compound; space group; theory; result; lab value
Ba3ZnON2; P4/mmm; r²SCAN+rVV10; "density 5.68 g cm⁻³; energy relative to competing phases 9 meV per atom; cohesion energy 4.24 eV/atom"; -
B2 ZrRu; -; r2SCAN; "density 9.22 g cm⁻³; energy relative to competing phases -218 meV per atom; cohesion energy 6.70 eV/atom; N(E_F) 0.23 per eV per atom"; -
ZnAl3As3I2; C2221; r²SCAN+rVV10; "density 4.28 g cm⁻³; energy relative to competing phases 23 meV per atom; cohesion energy 3.38 eV/atom"; -
Ce4Rh3; I-43d; PBE; "density 8.75 g cm⁻³; energy relative to competing phases 4 meV per atom; cohesion energy 5.59 eV/atom; N(E_F) 2.64 per eV per atom"; -
CsZrSnF7; P-1; r2SCAN; "density 4.38 g cm⁻³; cohesion energy 4.96 eV/atom"; -
CaMgS2; R-3m; r2SCAN; "density 2.63 g cm⁻³; energy relative to competing phases 28 meV per atom; cohesion energy 4.47 eV/atom"; -
zincblende beryllium polonide; -; r2SCAN; "density 7.16 g cm⁻³; energy relative to competing phases -115 meV per atom; cohesion energy 3.11 eV/atom"; density 7.3 g/cm³ (sphalerite)
V3Ge4Si2; C222; r2SCAN; "density 6.69 g cm⁻³; energy relative to competing phases 123 meV per atom; cohesion energy 4.53 eV/atom; N(E_F) 0.42 per eV per atom"; -
UTaO5F; P21/c; r²SCAN+rVV10; "density 7.25 g cm⁻³; energy relative to competing phases 33 meV per atom; cohesion energy 6.92 eV/atom"; -
CeIr3; Pm-3m; PBE; "density 17.52 g cm⁻³; energy relative to competing phases 79 meV per atom; cohesion energy 7.12 eV/atom; N(E_F) 0.70 per eV per atom"; -
KPd2Ag; R-3m; r2SCAN; "density 7.39 g cm⁻³; cohesion energy 3.03 eV/atom; N(E_F) 0.36 per eV per atom"; -
Ca3Ag2Si4; P-62m; r2SCAN; "density 3.81 g cm⁻³; energy relative to competing phases 36 meV per atom; cohesion energy 3.87 eV/atom; N(E_F) 0.39 per eV per atom"; -
Cs5Ca2Sn2Cl13; I4mm; r²SCAN+rVV10; "density 3.26 g cm⁻³; energy relative to competing phases 18 meV per atom; cohesion energy 3.67 eV/atom"; -
rutile rhodium dioxide; -; r2SCAN; "density 7.18 g cm⁻³; cohesion energy 4.66 eV/atom; N(E_F) 0.44 per eV per atom"; density 7.2 g/cm³
LiAlSi; F-43m; r2SCAN; "density 1.99 g cm⁻³; energy relative to competing phases -100 meV per atom; cohesion energy 3.53 eV/atom"; -
gallium(I) bromide (GaBr); Fm-3m; r²SCAN+rVV10; "density 4.18 g cm⁻³; cohesion energy 2.71 eV/atom"; -
K3OCl; Pnma; r²SCAN+rVV10; "density 2.14 g cm⁻³; energy relative to competing phases 24 meV per atom; cohesion energy 3.01 eV/atom"; -
MgZrIr2Sb2; I-42d; r2SCAN; "density 9.89 g cm⁻³; cohesion energy 5.19 eV/atom; N(E_F) 0.455 per eV per atom"; -
triuranium disilicide (U3Si2); P4/mbm; r2SCAN; "density 11.69 g cm⁻³; cohesion energy 5.42 eV/atom; N(E_F) 1.19 per eV per atom"; density 12.204 g/cm³ (X-ray)
Cs2YbI2Br2; I4/mmm; r²SCAN+rVV10; "density 4.33 g cm⁻³; energy relative to competing phases 92 meV per atom; cohesion energy 3.28 eV/atom"; -
lithium gallate (LiGaO2); Pna21; r²SCAN+rVV10; "density 4.25 g cm⁻³; energy relative to competing phases -75 meV per atom; cohesion energy 4.84 eV/atom"; density 4.187 g/cm³ (orthorhombic, point group mm2, single crystal)
ThIr3B2; P6/mmm; r²SCAN+rVV10; "density 16.62 g cm⁻³; cohesion energy 7.70 eV/atom; N(E_F) 0.304 per eV per atom"; -
L12 Pt3Pb; Pm-3m; r2SCAN; "density 19.19 g cm⁻³; energy relative to competing phases 35 meV per atom; cohesion energy 5.08 eV/atom; N(E_F) 0.29 per eV per atom"; -
1T-MoS2; P-3m1; r²SCAN+D4; "density 4.93 g cm⁻³; energy relative to competing phases 294 meV per atom; N(E_F) 0.36 per eV per atom"; MoS2 (hexagonal, P63/mmc): density 5060 kg/m³ (298 K)